Simulation summary

| Compound | Symmetry | Case | Method | Result |
|---|---|---|---|---|
| YTa3O9 | P21/m | - | HSE06 | theoretical lowest direct bandgap 5.09 eV |
| orthorhombic magnesium germanium nitride | Pna21 | - | r²SCAN | phonon thermal conductivity κph in the direction where it is highest, from the Boltzmann equation with r2SCAN at 300 K 67.66 W/mK |
| ilmenite-type magnesium metastannate | R-3 | - | PBEsol-1/2 | Eg^dir − Eg (PBEsol-1/2) 0.19 eV |
| La5SbTe4 | I4/m | - | r2SCAN, intrinsic part, bands filled at 300 K | spin Hall conductivity (r2SCAN) -53 ħ/e S/cm; r2SCAN spin Hall conductivity with spin polarization parallel to the spin current 11 ħ/e S/cm |
| ZnBeSe2 | I-42d | - | HSE06 | theoretical lowest direct bandgap 3.60 eV; theoretical band gap including spin-orbit coupling 3.46 eV; ρ 4.86 g/cm^3; energy relative to the most stable decomposition products 13 meV per atom |
| CuMnO2 | C2/m | - | r2SCAN+U | magnetic moment 0.00 μB/atom |
| ZnSnSbAs | Cc | (021) surface | r2SCAN+rVV10 | γ_surf 0.66 J m-2 |
| iron gallium germanide (Fe5Ga3Ge2) | Cmcm | - | r²SCAN | degree of cancellation of the positive thermal expansivity contribution by negative-γ phonon modes at T = 300 K (r2SCAN meta-GGA) 0.00 %; orientationally averaged coefficient of linear thermal expansion αL at 300 K from fully quasiharmonic r²SCAN calculations 15.6 ppm/°C; product of the modulus of elasticity E and the squared mean coefficient of linear thermal expansion at 300 K from r²SCAN 35.8 J/(m³ K²) |
| La3Co2TlSn6 intermetallic | Cmmm | - | r2SCAN+rVV10 | shear elastic modulus 44 GPa; modulus of elasticity 109 GPa |
| Zr4ON3 | Cmmm | (010) surface | r²SCAN | γ_surf 1.58 J m-2 |
| rubidium potassium telluride (RbKTe) | P4/nmm | - | r2SCAN's bands fitted to HSE06's (with spin-orbit coupling) | HSE06 band gap of the underlying bands, including spin–orbit coupling 2.57 eV |
| ScPd2In4 intermetallic | P4/mmm | - | r²SCAN | theoretical bandgap energy 0.00 eV |